monoclinic KCu$_2$ClF$_5$ [Cc, no. 9] by r2SCAN meta-GGA => D$_{calc}$ 3.41 g cm⁻³, signed distance to the hull of all other phases (positive above) 59 meV atom⁻¹, cohesive energy 3.48 eV per atom
hexagonal SrFe$_2$Al$_9$ [P6/mmm, no. 191] by r2SCAN meta-GGA => D$_{calc}$ 3.46 g cm⁻³, signed distance to the hull of all other phases (positive above) -4 meV atom⁻¹, cohesive energy 3.87 eV per atom, electronic density of states at the Fermi level N(E$_F$) 0.39 per eV per atom
orthorhombic NiAlO$_2$(OH) [Cmc2$_1$, no. 36] by r2SCAN+U => D$_{calc}$ 4.43 g cm⁻³, signed distance to the hull of all other phases (positive above) 101 meV atom⁻¹
orthorhombic thallium manganese trichloride [Pnma, no. 62] by r2SCAN+rVV10 => D$_{calc}$ 4.98 g cm⁻³, signed distance to the hull of all other phases (positive above) -13 meV atom⁻¹, cohesive energy 3.47 eV per atom; vs experiment: TlMnCl3 (phase not stated): density 4.76 g/cm³ (immersion in toluene)
rhombohedral Mn$_3$GaC [R$\bar{3}$m, no. 166] by DFT (PBE) => D$_{calc}$ 7.30 g cm⁻³, cohesive energy 4.55 eV per atom, electronic density of states at the Fermi level N(E$_F$) 0.74 per eV per atom
PdSe2Br6 [P-1] by r2SCAN+rVV10 => D$_{calc}$ 4.55 g cm⁻³, signed distance to the hull of all other phases (positive above) 5 meV atom⁻¹, cohesive energy 2.32 eV per atom
orthorhombic CaReMnB$_6$ [Imm2, no. 44] by DFT (PBE) => D$_{calc}$ 6.63 g cm⁻³, signed distance to the hull of all other phases (positive above) 38 meV atom⁻¹, cohesive energy 6.07 eV per atom, electronic density of states at the Fermi level N(E$_F$) 0.37 per eV per atom
trigonal Ba$_3$Mn$_4$Ni$_2$P$_6$ [P$\bar{3}$m1, no. 164] by r2SCAN meta-GGA => D$_{calc}$ 4.87 g cm⁻³, signed distance to the hull of all other phases (positive above) 156 meV atom⁻¹, cohesive energy 4.08 eV per atom, electronic density of states at the Fermi level N(E$_F$) 0.30 per eV per atom